Computed values

formula; space group; case; functional; remark; result
monoclinic ZrO2; P21/c; Cl on O's site next to Nb on Zr's site, charge 0, spin 1, on the O site with 3 Zr at a mean 2.09 Å, about C1 symmetry, nucleus: Zr with 6 O at 2.04 to 2.26 Å and 1 Cl at 2.62 Å, 3.6 Å from the atom with the most spin; DD-PBE0 on HSE06 geometries; "hardly checked against measurements for such a metal; the isotropic part lacks core polarization"; ⁹¹Zr anisotropic hyperfine coupling constant b (A∥ = a + 2b) -0.45 MHz
wurtzite GaN with Zn on 25% of the cation sites and Mo on 8.33% of the cation sites; -; stress-free, one quasi-random Ga32Zn12Mo4N48 cell, uniform polarization reversal through the layered hexagonal structure; r²SCAN+rVV10; "not checked against measurements; an electronic state is unsure; a structure has almost no gap, so the k-mesh may be too coarse; a structure wasn't relaxed in its final electronic state"; "polarization switching barrier 327.9 meV per formula unit; energy of the switched state referenced to the as-built state, dopants staying on the same sites 16.2 meV per formula unit"
baddeleyite-type hafnium(IV) oxide; -; Nb_Hf–V_O, charge 0, spin 1/2, on the O site with 4 Hf at a mean 2.20 Å, about C1 symmetry, nucleus: Nb with 6 O at 2.04 to 2.24 Å, part of the defect and with the most spin; r²SCAN on HSE06 geometries; not checked against measurements; eQV_zz/h of the ⁹³Nb nucleus -83.3 MHz
NH₂NH on the (321) surface of molybdenum precovered with 3.0 (CH₃)₃CN species per nm²; -; 1.67 nm² cell; optB88-vdW//rev-vdW-DF2; "the same calculation in rev-vdW-DF2 missed its lab check on clean surfaces; the layer rearranges into a lower form than its reference; the search may have missed a lower arrangement of the layer"; formation energy with NH₃(g) and H₂(g) as reference states -0.04 eV
reaction 4 TiCpCl3(g) + 30 H2(g) → Ti(s) + 3 TiCl4(g) + 20 CH4(g); -; -; CCSD(T) with measured sublimation enthalpies; -; reaction enthalpy at 298 K -15.60 eV
Si-O bond-breaking step in wet etching of low-k SiCOH (modeled by the Si(CH₃)F₂-OSiH₃ cluster) by aqueous HF₂⁻; -; 3 further explicit waters, etchant at 1 mol/L, associative path; ωB97M-V/SMD//B3LYP-D4; "this method missed its lab check; the change with temperature is unreliable; the vibrations don't confirm a saddle"; "Gibbs free energy barrier at 80 °C (largest rise from the reactants or any preceding minimum) 59.1 kJ/mol; common logarithm of the transition-state theory (TST) rate per bond per second in 1 molar etchant at 80 °C 4.1"
tantalum monophosphide (TaP); I4₁md, #109; free-standing 3.04 nm thick (112) film, 28 atomic layers, unlike faces with the top one Ta-terminated, 300 K, current along [1-10], by projection on atomic spheres; DFT (r2SCAN); "magnetic here, unlike the bulk, perhaps spuriously; functionals differ widely on its moments"; "layer-resolved ballistic conductance fraction (layer 25 from the top, Ta plane) 6.2 %; layer-resolved ballistic conductance fraction (layer 26 from the top, P plane) 0.8 %; layer-resolved ballistic conductance fraction (layer 27 from the top, Ta plane) 21.2 %; layer-resolved ballistic conductance fraction (layer 28 from the top, P plane) 1.9 %"
clean (101̄0) facet of GaN; -; ordered monolayer of the amine C12H27N (R-NH2 → RNH2*, R = dodecyl), 3.04 molecules per nm², 1 per cell; optB88-vdW on rev-vdW-DF2 geometries; "not checked against measurements; protons moved, so the layer isn't quite the equation's product"; ΔE_rxn per molecule (vs uncoated surface + gas, negative if favourable) -3.47 eV
gaseous Mo(hfac)3; -; from the crystal with space group P-3, 6 formula units per primitive cell; rev-vdW-DF2; -; "net dipole moment 0.10 D; mean Mo–O bond distance 2.030 Å"
4H-carborundum; P6₃mc, #186; F_C–Sc_Si, 4H polytype, charge +1, spin 1/2, on the hexagonal site of C and the quasi-cubic site of Si, about Cs symmetry, nucleus: C with 4 Si at 1.85 to 1.91 Å and 1 Sc at 2.94 Å, 1.85 Å from the atom with the most spin; r²SCAN on HSE06 geometries; -; local spin population from Voronoi analysis 0.071 electrons
a free-standing (112) film of 8 cation layers cut from tetragonal (P42/nmc) Hf0.5Zr0.5O2; -; indexed on a 3.6 × 3.6 × 5.2 Å cell, Hf and Zr in alternate planes, with 5 H2O taken up on each face per 37 Å² cell; r²SCAN+rVV10; "not checked against measurements; it may have no barrier to the lower form; some molecules are loosely bound and turn easily; sensitive to the arrangement of H; only metastable"; "mean d(cation–OH) for OH bonded to 3 cations on the face with higher E_vac 2.33 Å; mean Bader charge on OH coordinated to 3 cations on the higher-vacuum-level side -0.69 e; mean Bader charge of H2O bound to no cations (at the face with the higher vacuum level) -0.02 e; mean d(cation–H₂O) for H₂O bonded to 1 cation on the face with higher E_vac 2.34 Å; average Bader charge of H₂O bonded to 1 cation on the surface with the higher vacuum level -0.02 e"
a-InGaO (In:Ga = 1:2); -; Ga atom (bonded to 5 O at 1.88 to 2.02 Å) (the lower in coupling of 2 such), defect-free, quenched sample 5; DFT (r2SCAN); "such values missed their lab check; a learned potential made the glass"; "⁷¹Ga quadrupole coupling constant (C_Q) -10.8 MHz; EFG tensor asymmetry 0.76"
hydroxylated w-ZnO(0001) with a bridging OH coverage of 5.6 nm⁻²; -; "N atom (in C5H15N2Sn; bonded to 2 C and Sn) of the adsorbed product of the step O-H* + SnMe(NMe2)3 → O-SnMe(NMe2)2* + HNMe2, coverage 0.92 per nm²"; PBEsol ΔSCF on r²SCAN+rVV10 geometries; "not checked against measurements; the slab has an unscreened polarization field; the product may have lower forms"; core-level N 1s binding-energy shift (relative to N bonded to 2 C and Sn in gaseous SnMe(NMe2)3) -2.34 eV
hydrolysis of the Ti–O bond in the TiO₂ cluster model Ti(OH)₃-OTi(OH)₃ by H2O in aqueous solution; -; no further explicit waters, etchant at 1 mol/L, hydrolysis; ωB97M-V/SMD//B3LYP-D4; "this method missed its lab check; includes the metal's uptake of water; the metal may hold too few waters; forms with a further bridge, which can be much lower, were left out"; "ΔG of the reactant complex vs. separated reactants (25 °C) 4.6 kJ/mol; activation free energy ΔG‡ for breaking the Ti-O bond at 25 °C (referenced to infinitely separated reactants) 45.8 kJ/mol; free energy of the product complex with respect to the isolated reactants at 25 °C 34.1 kJ/mol"
initially bare Ru(10-10), after adsorbing 1.1 S per nm²; -; 0.92 nm² cell; r²SCAN+rVV10; r2SCAN+rVV10's magnetism here may be an artefact; "mean QTAIM (Bader) atomic charge in the starting surface, surface Ru subsequently bonded to 1 added S -0.04 e; mean net atomic charge (Bader) after modification, surface Ru with 1 added S neighbors 0.08 e; initial mean bond distance to back-bonded Ru neighbours, intact bonds, for surface Ru that takes up 1 added S 2.635 Å; mean interatomic distance along intact Ru–Ru back bonds in the modified surface, for surface Ru binding 1 added S 2.655 Å"
InF3(01-12); -; top In atom (originally bonded to 6 F) carrying 1 N2H4, 1.17 nm² cell; r²SCAN+rVV10; -; "Bader net atomic charge (NAC) of In 2.14 e; total Bader charge on the ligands 0.22 e; outward atomic displacement of In 0.04 Å; shortest indium–surface bond length 2.06 Å; number of remaining In–surface bonds 5"
gaseous NbO2Cl; -; name: chlorodioxoniobium; binary-encounter-Bethe (BEB) theory on G0W0 levels//ωB97X-D3(BJ); not checked against measurements; "peak electron-impact total ionization cross section (TICS) 10.9 Å²; E(σ_max) for electron-impact ionization 82 eV"
rock-salt magnesium monoxide; -; Na_Mg; DD-RSH-CAM; -; sodium displacement from the lattice site in the +1 charge state 0.01 Å
reaction Co(acac)3* → Co(acac)2* + acac* on Si-terminated CoSi2(111) precovered with 5.4 Cl per nm²; -; 1.49 nm² cell, acac: acetylacetonate; harmonic transition-state theory on optB88-vdW//rev-vdW-DF2; "the same calculation in rev-vdW-DF2 missed its lab check on clean surfaces' barriers; the barrier may be far too high, as the path may not begin at the reactant's lowest pose; a lower path may have been missed; DFT didn't follow the whole path; may be too fast, as any rise to the separated fragments isn't counted"; "base-10 logarithm of the forward reaction rate constant in s⁻¹ at 200 °C 5.4; base-10 logarithm of the forward reaction rate constant in s⁻¹ at 300 °C 6.9; base-10 logarithm of the forward reaction rate constant in s⁻¹ at 400 °C 8.0; log10 of the reactive sticking coefficient at 300 °C, neglecting site blocking by the layer -2.4"
zirconium boride (ZrB₂); P6/mmm, #191; Ir_B; PBEsol on r²SCAN geometries; "not checked against measurements; may not be converged with the cell's size"; solution energy of Ir relative to bulk Ir and bulk B 4.72 eV
interstitial H in amorphous In-Sn-Zn oxide (In:Sn:Zn = 1:1:1); -; -; hybrid DFT (HSE06); "a learned potential made the glass; the activation energy is too high, to judge by measurements on In-Ga-Zn oxides"; σ(E_m) for long-range migration from the deepest site, over samples, q = +1 0.20 eV
polar Pca2₁ phase of ZrO₂ with 6.25 cat.% In and compensating vacancies on 1.56% of O sites; -; (111) film at +2% biaxial strain, one quasi-random Zr30In2O63 cell, uniform polarization reversal through the tetragonal structure; DFT (r2SCAN); not checked against measurements; "energy of the switched state referenced to the as-built state, dopants staying on the same sites -4.1 meV per formula unit; ½ΔP on switching, c-axis component 41.8 μC/cm²"
clean (100) facet of the cubic polymorph of TaN (distorted structure); -; O atom (bonded to C and Al, and to Ta of the surface) of intact adsorbed AlMe2(OiPr), coverage 0.65 per nm²; RPBE ΔSCF on r²SCAN+rVV10 geometries; "not checked against measurements; the thin slab distorts; the surface is metastable, as it has a lower form; the slab is probably too thin, so it may be 0.4 eV off"; core-level O 1s binding-energy shift (relative to O bonded to C and Al in gaseous AlMe2(OiPr), after adding the adsorbate-free surface's work function) -0.84 eV
Ti-doped tetragonal Hf₀.₅Zr₀.₅O₂ (P42/nmc) with 12.5% of the cation sites substituted; -; clamped to the polar phase's (111) plane at +2% biaxial strain, in its own lowest orientation, one quasi-random Hf14Zr14Ti4O64 cell; DFT (r2SCAN); "not checked against measurements; the tetragonal cell is distorted, and is tetragonal only on average"; "shortest axis of the pseudocubic unit cell 5.053 Å; intermediate pseudocubic lattice constant 5.086 Å; longest pseudocubic lattice parameter 5.291 Å"